YSc2SiC [P4/mmm] / hybrid DFT (HSE06) / elastic tensor component C33: 234.3 GPa / elastic tensor component C44: 67.94 GPa / Hill-averaged Poisson ratio: 0.181 / v_L (polycrystal): 7.546 km/s / S-wave velocity of the polycrystalline material: 4.711 km/s / Debye temperature Θ_D from the average sound velocity: 581.2 K
CdCl6CsGa [No. 149] / DFT (r2SCAN) / elastic tensor component C33: 23.33 GPa / elastic tensor component C44: 6.54 GPa / Hill-averaged Poisson ratio: 0.343 / v_L (polycrystal): 3.056 km/s / S-wave velocity of the polycrystalline material: 1.495 km/s / Debye temperature Θ_D from the average sound velocity: 157.4 K
InAlSe2 [R-3m] / DFT (PBEsol) / elastic tensor component C33: 89.88 GPa / elastic tensor component C44: 19.27 GPa / Hill-averaged Poisson ratio: 0.305 / v_L (polycrystal): 3.945 km/s / S-wave velocity of the polycrystalline material: 2.090 km/s / Debye temperature Θ_D from the average sound velocity: 245.2 K
Al3NiRh [No. 156] / DFT (PBEsol) / elastic tensor component C33: 297.1 GPa / elastic tensor component C44: 77.93 GPa / Hill-averaged Poisson ratio: 0.281 / v_L (polycrystal): 6.695 km/s / S-wave velocity of the polycrystalline material: 3.695 km/s / Debye temperature Θ_D from the average sound velocity: 503.6 K
C2RuSc [No. 129], keeping the ScFeC2 lattice / hybrid DFT (HSE06) / elastic tensor component C33: 514.4 GPa / elastic tensor component C44: 78.83 GPa / Hill-averaged Poisson ratio: 0.335 / v_L (polycrystal): 8.250 km/s / S-wave velocity of the polycrystalline material: 4.106 km/s / Debye temperature Θ_D from the average sound velocity: 624.4 K
Al4Co3Pt [No. 123] / DFT (PBEsol) / elastic tensor component C33: 268.6 GPa / elastic tensor component C44: 123.6 GPa / Hill-averaged Poisson ratio: 0.268 / v_L (polycrystal): 6.420 km/s / S-wave velocity of the polycrystalline material: 3.616 km/s / Debye temperature Θ_D from the average sound velocity: 522.9 K
silicon disulfide [No. 137] / r²SCAN+D3(BJ) / elastic tensor component C33: 29.79 GPa / elastic tensor component C44: 11.93 GPa / Hill-averaged Poisson ratio: 0.246
AlPbPt6 [No. 123] / DFT (r2SCAN) / elastic tensor component C33: 283.0 GPa / elastic tensor component C44: 68.40 GPa / Hill-averaged Poisson ratio: 0.361 / v_L (polycrystal): 4.034 km/s / S-wave velocity of the polycrystalline material: 1.879 km/s / Debye temperature Θ_D from the average sound velocity: 249.9 K
Ag2NiW3 [No. 123], keeping the W3Ir2Ni lattice / DFT (PBEsol) / elastic tensor component C33: 394.6 GPa / elastic tensor component C44: 177.4 GPa / Hill-averaged Poisson ratio: 0.356 / v_L (polycrystal): 5.135 km/s / S-wave velocity of the polycrystalline material: 2.426 km/s / Debye temperature Θ_D from the average sound velocity: 336.0 K
Sc3PdNi2 [P4/mmm] / hybrid DFT (HSE06) / elastic tensor component C33: 212.7 GPa / elastic tensor component C44: 45.27 GPa / Hill-averaged Poisson ratio: 0.293 / v_L (polycrystal): 5.595 km/s / S-wave velocity of the polycrystalline material: 3.028 km/s / Debye temperature Θ_D from the average sound velocity: 395.6 K
AuCo2InSn4 [No. 164] / DFT (PBEsol) / elastic tensor component C33: 166.7 GPa / elastic tensor component C44: 49.98 GPa / Hill-averaged Poisson ratio: 0.311 / v_L (polycrystal): 4.072 km/s / S-wave velocity of the polycrystalline material: 2.131 km/s / Debye temperature Θ_D from the average sound velocity: 261.7 K
Ru5W2 [No. 166] / DFT (PBEsol) / elastic tensor component C33: 617.2 GPa / elastic tensor component C44: 136.4 GPa / Hill-averaged Poisson ratio: 0.292 / v_L (polycrystal): 6.040 km/s / S-wave velocity of the polycrystalline material: 3.272 km/s / Debye temperature Θ_D from the average sound velocity: 449.9 K
platinum diselenide [No. 166] / vdW-DF2 / elastic tensor component C33: 26.73 GPa / elastic tensor component C44: 2.76 GPa / Hill-averaged Poisson ratio: 0.316
CuAlSiTe4 [I-4] / DFT (r2SCAN) / elastic tensor component C33: 55.01 GPa / elastic tensor component C44: 32.60 GPa / Hill-averaged Poisson ratio: 0.247 / v_L (polycrystal): 3.593 km/s / S-wave velocity of the polycrystalline material: 2.082 km/s / Debye temperature Θ_D from the average sound velocity: 222.0 K
GaMnOs6 [No. 187] / DFT (LDA) / elastic tensor component C33: 683.1 GPa / elastic tensor component C44: 132.8 GPa / Hill-averaged Poisson ratio: 0.323 / v_L (polycrystal): 5.429 km/s / S-wave velocity of the polycrystalline material: 2.776 km/s / Debye temperature Θ_D from the average sound velocity: 390.8 K
AuPd6Pt [No. 123] / DFT (r2SCAN) / elastic tensor component C33: 225.5 GPa / elastic tensor component C44: 70.15 GPa / Hill-averaged Poisson ratio: 0.390 / v_L (polycrystal): 4.235 km/s / S-wave velocity of the polycrystalline material: 1.798 km/s / Debye temperature Θ_D from the average sound velocity: 244.0 K
KP2TlZn2 [No. 164], keeping the RbTlZn2P2 lattice / DFT (PBEsol) / elastic tensor component C33: 46.88 GPa / elastic tensor component C44: 15.81 GPa / Hill-averaged Poisson ratio: 0.232 / v_L (polycrystal): 3.822 km/s / S-wave velocity of the polycrystalline material: 2.259 km/s / Debye temperature Θ_D from the average sound velocity: 258.1 K
V4AuAlC2 [P-6m2] / DFT (r2SCAN) / elastic tensor component C33: 341.2 GPa / elastic tensor component C44: 109.8 GPa / Hill-averaged Poisson ratio: 0.251 / v_L (polycrystal): 6.747 km/s / S-wave velocity of the polycrystalline material: 3.888 km/s / Debye temperature Θ_D from the average sound velocity: 559.6 K
Ac2H4O [No. 166] / hybrid DFT (HSE06) / elastic tensor component C33: 133.2 GPa / elastic tensor component C44: 32.12 GPa / Hill-averaged Poisson ratio: 0.325 / v_L (polycrystal): 3.915 km/s / S-wave velocity of the polycrystalline material: 1.995 km/s / Debye temperature Θ_D from the average sound velocity: 277.4 K
GaIn2La3 [No. 164] / hybrid DFT (HSE06) / elastic tensor component C33: 113.9 GPa / elastic tensor component C44: 25.23 GPa / Hill-averaged Poisson ratio: 0.274 / v_L (polycrystal): 3.666 km/s / S-wave velocity of the polycrystalline material: 2.044 km/s / Debye temperature Θ_D from the average sound velocity: 219.1 K
Lu4FeMg3 [P4/mmm], on the lattice of Lu4FeZn3 / DFT (PBEsol) / elastic tensor component C33: 108.3 GPa / elastic tensor component C44: 60.43 GPa / Hill-averaged Poisson ratio: 0.320 / v_L (polycrystal): 4.077 km/s / S-wave velocity of the polycrystalline material: 2.098 km/s / Debye temperature Θ_D from the average sound velocity: 261.3 K
ordered Si0.5Ge0.5 [No. 156] / DFT (r2SCAN) / elastic tensor component C33: 194.7 GPa / elastic tensor component C44: 53.56 GPa / Hill-averaged Poisson ratio: 0.200 / empirically predicted hardness H_V: 9.567 GPa / v_L (polycrystal): 6.560 km/s / S-wave velocity of the polycrystalline material: 4.017 km/s
Sb2Sc3Te [No. 164], keeping the Y3Sb2Te lattice / DFT (PBEsol) / elastic tensor component C33: 65.67 GPa / elastic tensor component C44: 28.00 GPa / Hill-averaged Poisson ratio: 0.192 / v_L (polycrystal): 3.764 km/s / S-wave velocity of the polycrystalline material: 2.323 km/s / Debye temperature Θ_D from the average sound velocity: 249.7 K
TiPt2Al5 [I4/mmm] / DFT (r2SCAN) / elastic tensor component C33: 245.2 GPa / elastic tensor component C44: 83.24 GPa / Hill-averaged Poisson ratio: 0.264 / v_L (polycrystal): 5.522 km/s / S-wave velocity of the polycrystalline material: 3.129 km/s / Debye temperature Θ_D from the average sound velocity: 418.9 K